| crystal | space group | system | functional | result | observed |
|---|---|---|---|---|---|
| HgGaSbTe | Pmn2$_{1}$ | - | r2SCAN+rVV10 | density 6.89 g/cc; decomposition energy ΔE$_{d}$ (compound minus competing phases) 13 meV/atom; atomisation energy per atom 2.44 eV atom⁻¹ | - |
| CuAu$_{6}$In$_{3}$ | R-3 | - | r2SCAN meta-GGA | density 13.96 g/cc; decomposition energy ΔE$_{d}$ (compound minus competing phases) 33 meV/atom; atomisation energy per atom 3.31 eV atom⁻¹; Fermi-level density of states 0.31 per eV per atom | - |
| V2GeC | P63/mmc | - | r2SCAN meta-GGA | density 6.60 g/cc; decomposition energy ΔE$_{d}$ (compound minus competing phases) -20 meV/atom; atomisation energy per atom 5.75 eV atom⁻¹; Fermi-level density of states 0.62 per eV per atom | density 6.49 g/cm³ (theoretical density from lattice parameters) |
| NaBiF6 | R-3, rhombohedral | - | r2SCAN+rVV10 | density 4.88 g/cc; decomposition energy ΔE$_{d}$ (compound minus competing phases) -69 meV/atom; atomisation energy per atom 3.49 eV atom⁻¹ | - |
| Ca$_{24}$Ru$_{5}$VO$_{36}$ | P-3 | - | HSE06 hybrid DFT | density 4.16 g/cc; decomposition energy ΔE$_{d}$ (compound minus competing phases) 25 meV/atom | - |
| ferric titanate (Fe$_{2}$TiO$_{5}$) | C2/c | - | r2SCAN+U | density 4.74 g/cc; decomposition energy ΔE$_{d}$ (compound minus competing phases) 32 meV/atom | density 4.81 g/cm³ (monoclinic, V3O5 type, single crystal, directly measured density, not X-ray) |
| NdNiGa2 | Cmmm | - | r2SCAN meta-GGA | density 7.53 g/cc; decomposition energy ΔE$_{d}$ (compound minus competing phases) -19 meV/atom; Fermi-level density of states 0.56 per eV per atom | - |
| LuFe$_{2}$Co | R-3m | - | r2SCAN meta-GGA | density 9.72 g/cc; decomposition energy ΔE$_{d}$ (compound minus competing phases) 35 meV/atom; atomisation energy per atom 4.71 eV atom⁻¹; Fermi-level density of states 0.42 per eV per atom | - |
| L12 Ni$_{3}$Sn | - | - | r2SCAN meta-GGA | density 9.76 g/cc; decomposition energy ΔE$_{d}$ (compound minus competing phases) 8 meV/atom; atomisation energy per atom 4.40 eV atom⁻¹; Fermi-level density of states 0.54 per eV per atom | - |
| Sc2GaVO6 | Ibca | - | r2SCAN+U | density 4.62 g/cc; decomposition energy ΔE$_{d}$ (compound minus competing phases) 45 meV/atom | - |
| LaNi$_{6}$Ge$_{4}$ | P-6m2 | - | r2SCAN meta-GGA | density 8.44 g/cc; decomposition energy ΔE$_{d}$ (compound minus competing phases) 42 meV/atom; atomisation energy per atom 4.74 eV atom⁻¹; Fermi-level density of states 0.59 per eV per atom | - |
| silver zirconium phosphate (AgZr$_{2}$(PO$_{4}$)$_{3}$) | R-3c | - | r2SCAN+rVV10 | density 3.71 g/cc; decomposition energy ΔE$_{d}$ (compound minus competing phases) -16 meV/atom; atomisation energy per atom 6.10 eV atom⁻¹ | - |
| pentamagnesium digallide (Mg$_{5}$Ga$_{2}$) | Ibam | - | r2SCAN meta-GGA | density 3.09 g/cc; decomposition energy ΔE$_{d}$ (compound minus competing phases) -11 meV/atom; atomisation energy per atom 2.18 eV atom⁻¹; Fermi-level density of states 0.34 per eV per atom | - |
| MgPt$_{5}$Sb | P4/mmm | - | r2SCAN meta-GGA | density 15.70 g/cc; decomposition energy ΔE$_{d}$ (compound minus competing phases) -20 meV/atom; atomisation energy per atom 5.20 eV atom⁻¹; Fermi-level density of states 0.43 per eV per atom | - |
| Ga$_{5}$GeSb$_{3}$Te | P1 | - | r2SCAN+rVV10 | density 5.52 g/cc; decomposition energy ΔE$_{d}$ (compound minus competing phases) 6 meV/atom; atomisation energy per atom 3.22 eV atom⁻¹ | - |
| CsCl-type LaZn | - | - | r2SCAN+rVV10 | density 6.52 g/cc; decomposition energy ΔE$_{d}$ (compound minus competing phases) -8 meV/atom; atomisation energy per atom 3.27 eV atom⁻¹; Fermi-level density of states 0.96 per eV per atom | - |
| Eu$_{2}$InGe | Pbcm | - | r2SCAN+rVV10 | density 7.67 g/cc; decomposition energy ΔE$_{d}$ (compound minus competing phases) 30 meV/atom; atomisation energy per atom 3.58 eV atom⁻¹; Fermi-level density of states 0.61 per eV per atom | - |
| Rb$_{16}$MnFe$_{15}$F$_{48}$ | Fmmm | - | r2SCAN+U | density 4.50 g/cc; decomposition energy ΔE$_{d}$ (compound minus competing phases) 0 meV/atom | - |
| Sc$_{31}$MoAg$_{32}$ | Im-3m | - | r2SCAN meta-GGA | density 6.48 g/cc; decomposition energy ΔE$_{d}$ (compound minus competing phases) 31 meV/atom; atomisation energy per atom 3.71 eV atom⁻¹; Fermi-level density of states 0.72 per eV per atom | - |
| Pb$_{24}$O$_{47}$(OH) | Pm | no spin | r2SCAN meta-GGA | density 9.34 g/cc; atomisation energy per atom 3.81 eV atom⁻¹; Fermi-level density of states 0.022 per eV per atom | - |
| PbCu$_{7}$In$_{8}$S$_{16}$ | I-4 | - | r2SCANh | density 4.84 g/cc; decomposition energy ΔE$_{d}$ (compound minus competing phases) 73 meV/atom | - |
| Ni4SiB | Pnma | - | r2SCAN meta-GGA | density 7.82 g/cc; decomposition energy ΔE$_{d}$ (compound minus competing phases) 24 meV/atom; atomisation energy per atom 5.29 eV atom⁻¹; Fermi-level density of states 0.49 per eV per atom | - |
| Sc$_{4}$ZrN$_{5}$ | C2/m | - | r2SCAN meta-GGA | density 4.93 g/cc; decomposition energy ΔE$_{d}$ (compound minus competing phases) 2 meV/atom; atomisation energy per atom 6.75 eV atom⁻¹; Fermi-level density of states 0.14 per eV per atom | - |
| SrPtGa | P213 | - | r2SCAN meta-GGA | density 7.77 g/cc; decomposition energy ΔE$_{d}$ (compound minus competing phases) -17 meV/atom; atomisation energy per atom 4.35 eV atom⁻¹; Fermi-level density of states 0.42 per eV per atom | - |